ZrAu2 (I4/mmm) by WC → density of states within about 0.2 eV of the Fermi level 0.568 states/eV per atom, mean Fermi velocity 2.504 10⁵ m/s
NiB (Cmcm), +6.75% shear strain between [100] and [010] by HSEsol → density of states within about 0.2 eV of the Fermi level 0.191 states/eV per atom, mean Fermi velocity 6.882 10⁵ m/s, energy relative to the unstrained cell 17.21 meV/atom, shear stress 10.62 GPa
V4CrFe (P4/mmm), biaxially strained by +2% in the (001) plane, cell otherwise fixed by WC → density of states within about 0.2 eV of the Fermi level 0.751 states/eV per atom
YGa (Cmcm) by DFT-PBEsol → density of states within about 0.2 eV of the Fermi level 0.863 states/eV per atom, mean Fermi velocity 2.939 10⁵ m/s
Ta2Nb3CN4 (P3m1) by DFT-PBEsol → density of states within about 0.2 eV of the Fermi level 0.298 states/eV per atom, shear modulus (Hill average) 215.9 GPa, Young's modulus (Hill average) 533.2 GPa, elastic constant C11 598.3 GPa, elastic constant C12 219.1 GPa, elastic constant C13 142.2 GPa
ScAuAg (I4mm), under uniaxial strain of +1% in the [110] direction by HSE12s → density of states within about 0.2 eV of the Fermi level 0.294 states/eV per atom, mean Fermi velocity 6.638 10⁵ m/s, energy relative to the unstrained cell 1.136 meV/atom, uniaxial stress, positive in tension 1.882 GPa
LaYAuPd (F-43m) by SCAN → density of states within about 0.2 eV of the Fermi level 0.660 states/eV per atom, mean Fermi velocity 5.447 10⁵ m/s
L21 MnNi2Al by TM → density of states within about 0.2 eV of the Fermi level 0.682 states/eV per atom, mean Fermi velocity 4.222 10⁵ m/s, spin polarisation near the Fermi level -39.32 %, largest spin moment on one atom 3.398 μB
PdPtAgAl (I4/mmm), at the lattice parameters of PdPtAgGa by DFT (LDA) → density of states within about 0.2 eV of the Fermi level 0.282 states/eV per atom
PtNi3 (R-3m), +1.5% shear strain between [1-100] and [0001] by HISS (remark: doubtful: the cell isn't fully relaxed) → density of states within about 0.2 eV of the Fermi level 0.172 states/eV per atom, spin polarisation near the Fermi level 36.89 %, largest spin moment on one atom 1.212 μB, energy relative to the unstrained cell -10.88 meV/atom, shear stress -0.682 GPa
Mg2ScSn (P4/mmm), under 2 GPa by BEEF-vdW → density of states within about 0.2 eV of the Fermi level 0.379 states/eV per atom, mean Fermi velocity 6.304 10⁵ m/s
Zr2Zn3Ga (Pmm2) by DFT-HSE06 → density of states within about 0.2 eV of the Fermi level 0.351 states/eV per atom
Hf2Rh (I4/mcm) by DFT-r2SCAN → density of states within about 0.2 eV of the Fermi level 1.120 states/eV per atom, Drude plasma energy (mean over directions) 3.622 eV, Drude plasma energy (in the basal plane) 3.648 eV, Drude plasma energy (along c) 3.569 eV, resistivity times mean free path, ρλ (mean over directions) 12.00 10⁻¹⁶ Ω m², resistivity times mean free path, ρλ (in the basal plane) 11.24 10⁻¹⁶ Ω m²
ZrSeTe (C2/m), under uniaxial strain of -1.6% in the [100] direction by rVV10 → density of states within about 0.2 eV of the Fermi level 0.153 states/eV per atom, energy relative to the unstrained cell 0.807 meV/atom, uniaxial stress, positive in tension -0.577 GPa
TiIrCuAl6 (P4mm) by WC → density of states within about 0.2 eV of the Fermi level 0.405 states/eV per atom
Co2Al5 (C2/m) by rMS-RPBEl → density of states within about 0.2 eV of the Fermi level 0.347 states/eV per atom
NiCo3Si4 (R3) by DFT (LDA) → density of states within about 0.2 eV of the Fermi level 0.390 states/eV per atom
ScPt2Ag (I4/mmm), at the lattice parameters of ScPt2Zn by r²SCAN+SOC → density of states within about 0.2 eV of the Fermi level 0.277 states/eV per atom, mean Fermi velocity 6.548 10⁵ m/s
rock-salt ZrN (Fm-3m) by DFT-HSE06 → density of states within about 0.2 eV of the Fermi level 0.283 states/eV per atom, mean Fermi velocity 11.88 10⁵ m/s
YRu (P63/mmc) by DFT-HSE06 → density of states within about 0.2 eV of the Fermi level 0.352 states/eV per atom, mean Fermi velocity 7.599 10⁵ m/s
Co3CuAl2 (P4mm), -1.5% isotropic strain within the (001) plane by optB88-vdW → density of states within about 0.2 eV of the Fermi level 0.783 states/eV per atom, spin polarisation near the Fermi level -42.21 %, largest spin moment on one atom 1.310 μB, energy relative to the unstrained cell 2.483 meV/atom, mean in-plane stress, positive in tension -2.214 GPa
TaSi2 (Cmcm), at the lattice parameters of HfSi2 by DFT (LDA) → density of states within about 0.2 eV of the Fermi level 0.443 states/eV per atom
MgScCu2 (Fm-3m), +1% biaxial strain in the (111) plane by DFT-PBEsol → density of states within about 0.2 eV of the Fermi level 0.689 states/eV per atom, mean Fermi velocity 4.889 10⁵ m/s, energy relative to the unstrained cell 1.828 meV/atom, mean in-plane stress, positive in tension 1.795 GPa
Ta2Mo3 (I4/mmm) by DFT-r2SCAN → density of states within about 0.2 eV of the Fermi level 0.524 states/eV per atom, Drude plasma energy (mean over directions) 7.137 eV, Drude plasma energy (in the basal plane) 7.388 eV, Drude plasma energy (along c) 6.609 eV, resistivity times mean free path, ρλ (mean over directions) 7.804 10⁻¹⁶ Ω m², resistivity times mean free path, ρλ (in the basal plane) 7.274 10⁻¹⁶ Ω m²
Rh2As (Fm-3m) by GAM → density of states within about 0.2 eV of the Fermi level 0.388 states/eV per atom, mean Fermi velocity 7.230 10⁵ m/s, Drude plasma energy (mean over directions) 5.936 eV, resistivity times mean free path, ρλ (mean over directions) 10.46 10⁻¹⁶ Ω m²
MgIr2Sn2 (P-3m1) by r²SCAN+SOC → density of states within about 0.2 eV of the Fermi level 0.406 states/eV per atom
VWCr2 (Fm-3m) by LAK → density of states within about 0.2 eV of the Fermi level 0.521 states/eV per atom, mean Fermi velocity 5.303 10⁵ m/s
PdCu3 (P6_3/mmc) by DFT-PBEsol → density of states within about 0.2 eV of the Fermi level 0.341 states/eV per atom, energy relative to the I4/mmm structure 0.19 meV/atom
SrPdCuGe2 (I-4m2), at 16 GPa by DFT-PBEsol → density of states within about 0.2 eV of the Fermi level 0.448 states/eV per atom
RbTaF3 (Pm-3m) by AM05 → density of states within about 0.2 eV of the Fermi level 1.114 states/eV per atom
PdAu2AgIn (P3m1) by DFT-HSE06 → density of states within about 0.2 eV of the Fermi level 0.302 states/eV per atom
Sr2Ni2Ru2Si3Ge (C2) by DFT-PBEsol → density of states within about 0.2 eV of the Fermi level 0.395 states/eV per atom